ordered Hf0.125Zr0.875N (C2/m, No. 12) by PBE → density of states within about 0.4 eV of the Fermi level 0.349 states/eV per atom
ZrTaN2 (P-6m2), neutral C interstitial, 36-atom cell by revPBE → density of states within about 0.4 eV of the Fermi level 0.338 states/eV per atom
TiFe (Pm-3m), Co substituting for Fe, 25% Co by PBE → density of states within about 0.4 eV of the Fermi level 0.603 states/eV per atom, spin polarisation near the Fermi level 26.47 %, net spin moment of the cell 0.826 μB, largest spin moment on one atom 0.756 μB
Zr2NbWC4 (P-1) by LDA → density of states within about 0.4 eV of the Fermi level 0.325 states/eV per atom
Ta4ZrC5 (R-3m, No. 166), B substituting for C (site 3 of 3), 5% B-doped by PBE → density of states within about 0.4 eV of the Fermi level 0.290 states/eV per atom
ordered Ta0.5Nb0.5C (P-6m2, No. 187) by PBE → density of states within about 0.4 eV of the Fermi level 0.421 states/eV per atom
molybdenum mononitride (MoN) (P6_3/mmc, No. 194), neutral N vacancy defect, supercell of 32 atoms by r2SCAN → density of states within about 0.4 eV of the Fermi level 0.412 states/eV per atom
NaAg2 (Fd-3m), neutral H interstitial, 24-atom cell by PBEsol → density of states within about 0.4 eV of the Fermi level 0.262 states/eV per atom
S phase (Al2CuMg), neutral Mg vacancy defect, supercell of 32 atoms by r2SCAN → density of states within about 0.4 eV of the Fermi level 0.273 states/eV per atom
Ti2HfN3 (I4/mmm, No. 139), Pb substituting for Hf, on 1 of 5 sublattice sites by r2SCAN → density of states within about 0.4 eV of the Fermi level 0.367 states/eV per atom
ordered CdS0.5Se0.5 (R-3m, No. 166) by PBE → density of states within about 0.4 eV of the Fermi level 0.119 states/eV per atom
Re2Zr (P6_3/mmc, No. 194) by LDA (remark: doubtful: the average over energy may be far from the value at the Fermi level itself, and can even change the other way) → density of states within about 0.4 eV of the Fermi level 0.945 states/eV per atom
Al2CuPt2 (P3m1, No. 156), Ru substituting for Pt (next to 5 Al, 3 Cu and 3 Pt), on 1 of 12 sublattice sites by LDA → density of states within about 0.4 eV of the Fermi level 0.438 states/eV per atom
Ti2NbN3 (P-3m1), C substituting for N (next to 6 Ti), 1 in 12 by PBE → density of states within about 0.4 eV of the Fermi level 0.422 states/eV per atom
VTiSi2 (Pmmm, No. 47), W substituting for vanadium, 12.5% W-doped by PBEsol → density of states within about 0.4 eV of the Fermi level 0.676 states/eV per atom
Mg6Zn2BN (P4/mmm), neutral B vacancy, 40-atom cell by PBEsol → density of states within about 0.4 eV of the Fermi level 0.340 states/eV per atom
silver arsenide (Ag3As) (P6_3cm, No. 185) by r2SCAN → density of states within about 0.4 eV of the Fermi level 0.197 states/eV per atom
PdPtFe2 (Cmmm, No. 65), Au substituting for Pd, 12.5% Au-doped by LDA → density of states within about 0.4 eV of the Fermi level 0.791 states/eV per atom, spin polarisation near the Fermi level -48.46 %
SnZnTi2 (Pmmm, No. 47), neutral Zn vacancy defect, supercell of 32 atoms by PBEsol → density of states within about 0.4 eV of the Fermi level 0.831 states/eV per atom
Si3CGe2 (P3m1, No. 156), neutral Ge vacancy defect (site 1 of 2), supercell of 24 atoms by GFN1-xTB (tight binding) → density of states within about 0.4 eV of the Fermi level 0.230 states/eV per atom
NiPdGeSi (Pm) by LDA (VWN) → density of states within about 0.4 eV of the Fermi level 0.298 states/eV per atom
Al6NbTi (C2/m, No. 12), Ga substituting for Al (next to 8 Al, 1 Nb and 3 Ti), on 1 of 18 sublattice sites by PBE → density of states within about 0.4 eV of the Fermi level 0.317 states/eV per atom
AlGa2PSb2 (P3m1, No. 156), neutral Sb vacancy defect (next to 3 Al and 1 Ga), supercell of 24 atoms by TPSS → density of states within about 0.4 eV of the Fermi level 0.132 states/eV per atom
AlRe3 (Cmcm, No. 63), Ga substituting for Al, on 1 of 6 sublattice sites by PBEsol → density of states within about 0.4 eV of the Fermi level 0.626 states/eV per atom
TaSiCSn (Pmm2, No. 25) by vdW-DF-C09 → density of states within about 0.4 eV of the Fermi level 0.481 states/eV per atom
Hf2Al4C5 (C2/m, No. 12), B substituting for C (next to 5 Al), on 1 of 15 sublattice sites by PBE → density of states within about 0.4 eV of the Fermi level 0.202 states/eV per atom
iron (Fe) (I4/mmm, No. 139), Ni substitutional, 12.5% Ni doping, +3% biaxial strain in the (001) plane by r2SCAN → density of states within about 0.4 eV of the Fermi level 0.625 states/eV per atom, spin polarisation near the Fermi level -57.25 %, net spin moment of the cell 19.8 μB, largest spin moment on one atom 2.842 μB
TiNb2Mo5 (Cm), under -2.4% of biaxial strain in the (001) plane (on the ordered crystal's own axes) by r2SCAN → density of states within about 0.4 eV of the Fermi level 0.659 states/eV per atom
Si5C (P3m1, No. 156), P substituting for C, on 1 of 4 sublattice sites by r2SCAN → density of states within about 0.4 eV of the Fermi level 0.089 states/eV per atom
zirconium nitride (ZrN) (P6_3/mmc, No. 194) by PBE → density of states within about 0.4 eV of the Fermi level 0.275 states/eV per atom
Li2CdSiGe2 (R3m), neutral Si vacancy, 24-atom cell by LDA → density of states within about 0.4 eV of the Fermi level 0.226 states/eV per atom
VNb3C2N2 (P-6m2, No. 187), Bi substituting for Nb (next to 3 C and 2 N), 16.7% Bi-doped by PBEsol → density of states within about 0.4 eV of the Fermi level 0.500 states/eV per atom